1. Mn at the Σ5 (210)[001] symmetric tilt grain boundary in fcc Rh, substituting for Rh, 1.24 solute atoms per nm²: LDA moment on the Mn solute atom 3.49 μB
2. Mn at the fcc Cu Σ13(431)[-111] STGB, substituting for Cu, 1.02 solute atoms per nm²: LDA moment on the Mn solute atom 3.74 μB